Calculated properties

| crystal | symmetry | functional | remark | orientationally averaged electronic relative permittivity ε_r,∞ | static refractive index n(0) averaged over directions |
|---|---|---|---|---|---|
| BaGeBr6 | Fm-3m, #225 | PBEsol | doubtful | 3.459 | 1.860 |
| ScInSe3 | P2_1/m, #11 | PBEsol | doubtful | 10.16 | 3.187 |
| Na2BiSbO4 | C2, #5 | r2SCAN+D3(BJ) | - | 4.439 | 2.107 |
| Ga2AlAs2P | Imm2 | PBEsol | doubtful | 11.38 | 3.373 |